| Compound | Case | Theory | Remark | Result |
|---|---|---|---|---|
| Ge-I | sulfur–oxygen complex ($\mathrm{S_{Ge}}$–$\mathrm{O_{i}}$), at the measured lattice, charge +1, spin 1/2, about C1 symmetry, nucleus: Ge with 4 Ge at 2.44 to 2.45 Å, 6.11 Å from the atom with the most spin | PBEsol on HSE06 geometries | the isotropic part lacks core polarization | ⁷³Ge isotropic HF parameter a -17.5 MHz; anisotropic ⁷³Ge hyperfine coupling constant b (A∥ = a + 2b) -0.70 MHz |
| clean GaAs(111)A-2×2 | reaction AsH2C(CH3)3(g) → AsHC(CH3)3* + H* (dissociative adsorption; AsHC(CH3)3 goes to the Ga atom and H to the As atom) at two bonded surface atoms (bare Ga and bare As), 1.66 nm² cell | RPBE//r2SCAN+rVV10 | not checked against measurements | ΔE$_{ads}$ before reaction (negative if bound) 0.04 eV; E$_{rxn}$ (product vs. separated reactants) 0.26 eV |
| reaction MoCp2* → Mo(cyclo[CCHCHCHCH])(Cp)* + H* on Si-terminated tetragonal MoSi2(112) | - | harmonic transition-state theory on RPBE//rev-vdW-DF2 | an adsorbate's ring lies on the surface, and has nearly left its metal; the barrier may be too low, as DFT didn't follow the whole path | 300 °C reverse rate constant per site at unit coverages, log10(k/s⁻¹) -6.8 |
| pristine rutile SnO$_{2}$(110) | etch step NF3(g) → 2 F (each on 1 Sn) + NF (on 1 O) (NF3 breaking its N-F bond), 1.29 nm² surface cell | transition-state theory on rev-vdW-DF2//r2SCAN+rVV10 | not checked against measurements; sensitive to the slab's thickness | log10(r/s⁻¹) for barrier crossing per vacant site from the gas at 1 Torr and 250 °C 3.7; log10(r/s⁻¹) for barrier crossing per vacant site from the gas at 1 Torr and 600 °C 3.1; log₁₀ of the surface reaction rate constant k (s⁻¹) from the adsorbed state at 25 °C 11.0; log₁₀ of the surface reaction rate constant k (s⁻¹) from the adsorbed state at 250 °C 11.5; log₁₀ of the surface reaction rate constant k (s⁻¹) from the adsorbed state at 600 °C 11.8 |